Simulation summary

At the DFT (PBEsol) level, the (0 0 1) surface plane of CrRh2Te4 (space group C2/m, No. 12) (17.8 Å thick film) shows a surface energy γ of 1.12 J m-2.

According to DFT (r2SCAN), the (0 1 0) surface plane of GaTe5Y6 (space group C2/m, No. 12) (6.4 Å thick film) has a surface energy γ of 0.71 J m-2.

At the DFT (PBEsol) level, the (1 1 0) surface plane of BiHfZr (space group I4mm, No. 107) (13.2 Å thick film) shows a surface energy γ of 1.33 J m-2.

At the hybrid DFT (HSE06) level, the (1 0 1) surface plane of Cu2Se4Si (space group I-42m, No. 121) (4.7 Å thick film) (remark: doubtful: it includes the strain energy of another functional's geometry) shows a surface energy γ of 0.22 J m-2.